Relaxed structures from a DFT study of interstitial Ga near the interface of amorphous Al2O3 on amorphous InGa3Zn2O8

They can include metastable forms and reference structures, such as a clean host or a free molecule. Learned potentials proposed many of the starting structures, and made any amorphous part.

A periodic cell (Al52Ga31In10O158Zn20, charge +2, net moment 1 μB), relaxed in HSE06:
271
Lattice="11 0 0 0 11 0 0 0 25.3497" pbc="T T T"
Ga 8.354 3.872 0.187
O 7.871 9.345 0.183
O 0.29 9.87 0.242
In 2.571 3.895 0.37
Zn 7.536 0.287 0.623
O 5.62 7.164 0.622
Zn 3.604 0.679 0.679
Ga 5.579 5.232 0.924
Ga 9.596 9.066 0.879
O 8.96 5.44 1.014
Ga 3.451 7.311 0.987
O 3.72 5.443 1.125
O 5.862 3.199 1.179
In 10.986 6.162 1.197
O 1.525 7.688 1.162
O 9.118 2.758 1.444
Zn 0.069 2.853 1.594
O 0.427 0.961 1.69
O 3.015 2.319 1.666
O 3.308 10.109 1.734
Zn 1.469 9.664 1.851
O 9.009 10.519 2.082
O 6.338 0.389 2.171
O 0.774 4.483 2.312
O 9.883 7.762 2.266
Ga 6.108 2.126 2.614
Zn 8.29 6.387 2.614
O 3.963 7.804 2.739
O 6.036 5.543 2.764
Ga 10.33 0.358 3.045
Zn 8.904 3.523 3.135
O 7.279 7.988 3.065
Ga 5.64 7.315 3.336
Ga 2.865 2.042 3.449
Ga 3.866 9.909 3.444
In 7.316 10.002 3.409
O 0.392 9.822 3.538
Zn 4.773 4.609 3.83
O 7.375 2.51 3.905
O 4.705 2.583 3.853
O 1 6.756 3.873
Ga 10.717 8.066 3.896
Ga 1.273 4.864 4.043
O 8.945 5.176 4.023
O 2.889 0.387 4.132
O 10.046 1.819 4.181
Zn 2.846 7.163 4.309
O 5.448 9.777 4.353
O 1.77 2.975 4.554
O 3.135 5.217 4.657
O 8.617 10.671 4.911
O 2.975 8.96 4.997
Zn 1.586 10.353 5.069
Ga 8.359 1.504 5.163
O 5.142 7.269 5.152
Ga 5.522 2.538 5.56
O 6.027 4.338 5.574
O 10.042 8.022 5.57
Zn 10.863 2.843 5.736
O 0.546 4.726 5.788
In 8.064 4.77 5.812
Ga 4.627 8.929 5.944
O 6.697 1.257 6.107
O 8.885 2.827 6.435
Zn 4.98 5.865 6.381
In 2.481 3.94 6.478
Zn 10.775 6.371 6.529
In 9.111 9.557 6.646
O 0.534 10.315 6.64
O 4.113 2.562 6.745
O 4.585 10.532 6.969
O 9.109 5.751 7.233
O 7.078 9.229 7.211
Ga 6.363 10.908 7.338
O 1.02 2.532 7.408
O 1.329 7.075 7.488
Zn 1.46 0.62 7.736
O 3.694 5.158 7.71
O 4.17 8.173 7.744
Ga 0.852 8.781 7.721
O 6.261 6.179 7.808
O 8.821 0.287 8.03
Ga 4.469 1.966 8.439
O 10.095 8.73 8.393
In 8.044 2.301 8.466
Zn 2.933 6.827 8.622
Ga 3.833 9.91 8.633
O 6.142 1.199 8.713
Zn 7.95 5.638 8.677
In 6.091 8.008 8.743
O 1.996 9.626 8.838
O 3.15 0.805 8.866
O 6.937 3.996 8.941
Ga 5.25 4.878 8.94
Ga 0.327 2.798 9.124
O 9.634 3.398 9.478
O 0.233 0.936 9.555
O 4.418 3.306 9.706
O 5.415 9.746 9.684
Ga 9.606 10.942 9.691
O 7.813 7.329 9.933
Ga 9.606 7.863 9.927
O 1.54 3.909 9.96
O 4.767 6.381 9.968
Zn 1.876 0.12 10.318
O 8.253 0.983 10.546
Zn 6.302 0.29 10.569
O 10.219 6.221 10.597
O 2.241 7.073 10.636
Ga 3.03 3.222 10.864
Ga 9.407 4.589 10.921
O 9.85 9.464 10.87
In 1.126 5.503 11.273
O 2.963 9.9 11.283
O 2.473 1.66 11.606
Ga 4.285 6.271 11.725
Zn 7.296 7.324 11.809
O 8.008 4.071 11.934
Ga 2.247 8.416 11.938
In 9.103 2.08 12.089
O 10.597 3.647 12.097
O 3.274 4.654 12.065
O 5.484 0.809 12.227
O 6.03 6.023 12.369
O 10.563 0.532 12.458
Zn 3.806 0.049 12.57
Ga 10.053 9.622 12.761
Ga 1.201 1.234 12.916
O 3.623 7.559 12.92
O 8.239 8.521 12.917
O 0.632 8.433 12.973
Al 6.888 4.668 13.138
O 0.675 5.679 13.276
O 5.809 3.352 13.493
O 2.169 10.897 13.662
Ga 6.287 1.454 13.768
Zn 4.043 4.023 13.767
O 8.177 1.686 13.854
Al 0.125 4.109 13.871
O 1.151 2.671 13.984
Al 0.682 7.148 14.239
Ga 7.227 8.933 14.396
O 6.519 10.579 14.499
O 7.361 5.599 14.633
O 9.701 10.097 14.551
O 9.604 4.318 14.711
Al 3.815 7.542 14.761
O 4.24 5.742 14.942
Ga 9.286 0.843 15.085
O 5.816 7.746 15.129
O 2.108 6.87 15.189
O 10.189 7.25 15.186
O 3.482 9.253 15.212
Al 9.002 5.891 15.313
Al 2.135 10.413 15.349
O 5.497 1.573 15.487
O 3.238 3.48 15.49
Al 5.863 5.935 15.684
Al 1.46 2.561 15.81
O 0.881 4.333 15.766
Al 2.529 5.206 15.82
O 10.513 1.973 15.959
O 8.158 8.526 16.01
Al 9.932 8.943 15.98
O 2.246 1.008 16.076
O 0.689 9.554 16.052
Al 6.37 0.204 16.236
O 8.169 0.318 16.431
Al 4.707 2.884 16.351
Al 9.796 3.594 16.444
O 5.782 4.271 16.537
O 9 5.23 16.948
Al 6.662 8.223 16.935
Al 4.072 9.218 16.909
O 5.7 9.74 16.901
O 8.134 2.961 16.978
O 4.088 7.511 17.104
O 6.75 6.417 17.222
Al 7.332 4.509 17.369
O 2.841 10.203 17.547
O 2.603 5.283 17.577
Al 8.063 1.436 17.784
O 4.166 2.151 17.817
O 1.54 2.607 17.78
Al 1.121 9.598 17.805
Al 2.665 1.057 17.935
O 6.425 0.946 18.057
O 10.226 9.122 18.132
O 10.366 3.511 18.224
Al 2.876 6.913 18.203
O 1.45 7.95 18.291
Al 1.274 4.347 18.381
O 0.918 0.222 18.572
Al 0.001 1.859 18.6
O 0.206 5.738 18.593
O 7 8.451 18.646
O 9.434 0.961 18.73
Al 9.555 5.063 18.976
Al 7.343 6.743 19.038
Al 10.811 7.422 19.023
O 7.578 4.77 19.108
Al 5.134 1.553 19.218
O 9.085 6.832 19.174
Al 9.536 10.293 19.377
O 4.665 9.206 19.591
O 3.391 0.845 19.675
O 3.495 6.711 19.818
Al 6.389 9.727 19.758
O 1.97 4.229 20.085
O 6.053 2.817 20.189
O 6.007 6.362 20.154
O 0.592 1.889 20.278
O 8.055 10.186 20.257
Al 1.08 0.133 20.475
O 5.764 0.357 20.479
Al 6.196 4.604 20.56
Al 4.892 7.712 20.623
O 2.127 9.675 20.571
Al 3.8 10.372 20.646
O 9.896 4.671 20.682
O 0.251 7.434 20.737
O 10.539 10.297 20.787
Al 3.013 5.435 20.891
Al 1.438 2.999 21.261
O 6.361 8.704 21.35
O 4.443 4.525 21.401
Al 6.688 1.636 21.512
Al 0.146 5.764 21.581
Al 1.786 8.113 21.552
O 8.355 2.326 21.911
O 3.662 8.204 21.881
Al 7.739 9.62 21.927
O 7.274 4.836 22.024
O 1.893 6.229 21.982
Al 8.936 4.168 22.083
O 1.111 0.376 22.268
O 2.791 2.401 22.264
O 0.558 3.978 22.383
O 4.004 10.894 22.436
Al 10.726 10.173 22.597
O 7.095 0.105 22.741
Al 4.247 3.308 22.655
O 9.198 9.042 22.732
O 5.713 2.363 22.835
O 9.863 5.921 22.831
Al 2.586 0.773 23.028
O 0.905 8.812 23.038
O 5.103 6.415 23.284
Al 6.655 5.759 23.402
Al 8.77 1.69 23.523
Al 9.348 7.431 23.528
Al 4.281 7.902 23.475
Al 5.45 10.813 23.493
O 10.074 0.52 23.874
O 9.365 3.537 23.867
O 7.653 7.122 23.948
Al 0.129 3.945 24.042
O 5.498 9.124 24.041
O 4.153 3.463 24.407
O 2.978 8.008 24.637
O 2.199 0.493 24.68
Al 5.783 2.553 24.748
O 7.585 1.92 24.829
O 6.719 4.588 24.779
Al 1.143 8.37 24.77
O 5.195 0.826 24.913
O 0.667 2.574 25.013
O 0.987 5.133 24.987
O 10.357 7.676 24.96
Al 6.666 8.187 25
Al 0.495 0.722 25.191

A periodic cell (Al52Ga30In10O158Zn20), relaxed in r2SCAN:
270
Lattice="11 0 0 0 11 0 0 0 25.3497" pbc="T T T"
O 7.868 9.346 0.214
Ga 8.332 3.908 0.309
O 0.294 9.892 0.286
In 2.518 3.874 0.421
Zn 7.551 0.289 0.649
Zn 3.628 0.66 0.704
O 5.597 7.157 0.666
Ga 5.539 5.21 0.95
Ga 9.587 9.067 0.94
Ga 3.426 7.31 1.013
O 5.824 3.179 1.194
O 3.683 5.44 1.151
O 8.939 5.474 1.158
O 1.514 7.712 1.207
In 10.987 6.178 1.287
O 3.021 2.283 1.673
O 8.981 2.83 1.661
Zn 10.925 2.852 1.739
O 3.292 10.07 1.708
O 0.373 0.975 1.779
Zn 1.441 9.684 1.917
O 6.271 0.333 2.134
O 8.989 10.542 2.107
O 0.784 4.45 2.334
O 9.861 7.773 2.342
Ga 6.043 2.068 2.609
O 6.018 5.493 2.777
Zn 8.314 6.361 2.845
O 3.945 7.797 2.757
O 7.259 7.984 3.053
Ga 10.28 0.347 3.163
Ga 5.631 7.269 3.309
Zn 8.687 3.642 3.363
Ga 3.852 9.854 3.429
In 7.286 9.999 3.426
Ga 2.83 2.017 3.454
O 0.369 9.804 3.6
O 0.98 6.714 3.825
O 7.268 2.392 3.95
O 4.658 2.527 3.857
Zn 4.799 4.556 3.899
Ga 10.717 8.038 3.975
O 2.857 0.339 4.093
Ga 1.267 4.822 4.082
O 10.005 1.843 4.259
Zn 2.818 7.127 4.32
O 8.688 5.205 4.392
O 5.425 9.783 4.364
O 1.75 2.951 4.564
O 3.125 5.199 4.67
O 8.668 10.651 4.885
O 2.961 8.917 4.995
O 5.148 7.229 5.12
Zn 1.615 10.349 5.112
Ga 8.319 1.481 5.221
Ga 5.507 2.444 5.562
O 5.927 4.249 5.612
O 9.988 7.907 5.617
Zn 10.702 2.912 5.829
O 0.506 4.711 5.813
Ga 4.637 8.87 5.94
O 6.666 1.145 6.148
Zn 4.803 5.841 6.336
In 7.818 4.934 6.387
O 8.787 2.812 6.494
In 2.435 3.846 6.511
In 9.073 9.5 6.639
O 0.543 10.252 6.644
O 4.05 2.43 6.716
Zn 10.671 6.262 6.714
O 4.508 10.465 6.956
O 7.008 9.14 7.087
O 0.95 2.468 7.382
O 1.347 7.002 7.431
Ga 6.285 10.799 7.396
O 6.285 6.058 7.598
Zn 1.436 0.574 7.723
O 3.659 5.072 7.704
O 9.188 5.636 7.715
O 4.172 8.059 7.707
Ga 0.852 8.701 7.713
O 8.783 0.168 8.026
O 10.088 8.688 8.321
Ga 4.408 1.9 8.435
In 7.996 2.152 8.449
Zn 2.907 6.718 8.638
Ga 3.804 9.796 8.627
O 6.075 1.134 8.719
In 6.134 7.845 8.663
O 3.092 0.722 8.848
O 7.035 3.957 8.808
Ga 5.373 4.822 8.851
O 1.992 9.469 8.893
Ga 0.295 2.723 9.133
O 0.25 0.839 9.494
O 9.582 3.115 9.526
Zn 8.656 4.968 9.593
O 5.437 9.682 9.568
O 4.45 3.283 9.651
Ga 9.585 10.934 9.718
O 1.557 3.912 9.778
Ga 9.513 7.86 9.84
O 4.802 6.309 9.875
O 7.707 7.585 9.98
Zn 1.844 0.054 10.334
O 10.022 6.228 10.402
O 8.171 0.914 10.519
Zn 6.254 0.192 10.571
O 2.195 6.883 10.616
Ga 3.021 3.283 10.791
O 9.924 9.449 10.8
In 0.741 5.392 11.068
O 2.973 9.864 11.281
O 2.45 1.704 11.514
Ga 4.247 6.213 11.641
In 9.061 2.439 11.739
O 8.105 4.306 11.734
Zn 7.293 7.338 11.806
Ga 2.229 8.328 11.819
O 10.921 3.411 11.993
O 3.333 4.601 12.05
O 5.411 0.821 12.175
O 10.511 0.638 12.31
O 5.99 6.071 12.344
Zn 3.691 0.152 12.549
Ga 10.112 9.738 12.651
Ga 1.08 1.487 12.789
O 3.607 7.529 12.843
O 0.663 8.464 12.911
O 8.278 8.548 12.874
Al 6.957 4.705 12.969
O 0.659 5.681 13.154
O 5.861 3.399 13.389
O 2.02 0.071 13.575
Ga 6.338 1.514 13.646
O 8.228 1.8 13.622
Al 0.123 4.077 13.613
Zn 4.085 4.032 13.747
O 1.261 2.81 14.059
Al 0.694 7.135 14.122
Ga 7.241 8.983 14.309
O 9.752 10.187 14.429
O 6.565 10.645 14.401
O 7.429 5.611 14.537
O 9.773 4.354 14.666
Al 3.803 7.552 14.665
Ga 9.304 0.968 14.891
O 4.275 5.779 14.927
O 2.095 6.833 15.126
O 10.203 7.297 15.079
O 5.839 7.794 15.053
O 3.396 9.286 15.112
Al 9.066 5.895 15.217
Al 2.046 10.48 15.216
O 5.547 1.636 15.402
O 3.274 3.528 15.506
Al 5.935 5.963 15.586
Al 9.937 9.001 15.796
O 10.565 1.99 15.893
Al 1.487 2.559 15.852
Al 2.583 5.229 15.861
O 8.175 8.631 15.958
O 0.661 9.615 16.048
Al 6.422 0.267 16.142
O 2.294 1 16.072
O 0.915 4.316 16.183
O 8.223 0.411 16.283
Al 4.765 2.917 16.318
Al 9.954 3.658 16.42
O 5.854 4.301 16.474
Al 4.058 9.299 16.784
O 5.696 9.816 16.797
O 8.236 3.007 16.907
O 9.066 5.279 16.877
Al 6.659 8.287 16.869
O 6.796 6.473 17.147
O 4.127 7.605 17.07
Al 7.412 4.534 17.295
O 2.728 5.346 17.614
O 2.876 10.209 17.599
Al 8.155 1.467 17.685
O 4.236 2.155 17.781
O 1.59 2.553 17.847
Al 1.131 9.623 17.808
Al 2.719 1.053 17.946
O 6.514 0.986 18.004
Al 1.28 4.385 18.223
Al 2.951 6.991 18.202
O 10.289 9.138 18.245
O 10.386 3.514 18.256
O 1.492 7.971 18.278
O 0.944 0.221 18.636
O 0.223 5.773 18.588
O 6.997 8.505 18.593
O 9.463 0.962 18.712
Al 0.041 1.873 18.652
Al 9.586 5.085 18.981
Al 7.359 6.783 18.97
Al 10.834 7.461 19.017
O 7.606 4.798 19.05
Al 5.218 1.577 19.182
O 9.095 6.856 19.174
Al 9.571 10.311 19.414
O 4.699 9.234 19.646
O 3.464 0.884 19.676
O 3.521 6.765 19.836
Al 6.424 9.741 19.769
O 1.945 4.257 20.058
O 6.039 6.396 20.121
O 6.102 2.85 20.19
O 0.579 1.892 20.346
O 8.087 10.17 20.284
Al 1.076 0.141 20.526
O 5.838 0.393 20.466
Al 6.232 4.639 20.533
O 2.151 9.7 20.616
Al 3.817 10.415 20.648
O 9.901 4.706 20.699
O 0.272 7.462 20.747
Al 4.915 7.732 20.651
Al 3.011 5.445 20.845
O 10.531 10.335 20.862
Al 1.433 3.051 21.261
O 4.458 4.556 21.378
O 6.393 8.701 21.383
Al 6.712 1.672 21.529
Al 0.155 5.794 21.584
Al 1.807 8.127 21.578
O 3.68 8.2 21.924
O 8.384 2.357 21.965
O 7.292 4.866 22.028
O 1.909 6.222 21.985
Al 7.763 9.634 21.955
Al 8.962 4.202 22.115
O 1.134 0.375 22.327
O 2.794 2.442 22.271
O 0.525 3.972 22.427
O 4.022 10.927 22.447
Al 4.251 3.363 22.664
Al 10.739 10.196 22.659
O 7.092 0.116 22.765
O 5.733 2.425 22.848
O 9.205 9.062 22.797
O 9.876 5.949 22.854
Al 2.606 0.82 23.062
O 0.905 8.809 23.078
O 5.106 6.386 23.335
Al 6.669 5.751 23.432
Al 4.28 7.877 23.514
Al 5.457 10.793 23.511
Al 8.792 1.74 23.587
Al 9.35 7.446 23.576
O 10.085 0.556 23.937
O 9.342 3.588 23.955
O 7.657 7.113 24.001
Al 0.112 3.984 24.098
O 5.495 9.108 24.08
O 4.136 3.485 24.427
O 2.195 0.565 24.722
O 2.964 7.995 24.66
Al 5.775 2.564 24.759
O 6.722 4.587 24.82
Al 1.134 8.375 24.814
O 5.183 0.836 24.902
O 7.593 1.925 24.888
O 0.971 5.19 25.018
O 10.345 7.687 25.02
O 0.607 2.621 25.123
Al 6.663 8.177 25.056
Al 0.493 0.758 25.27
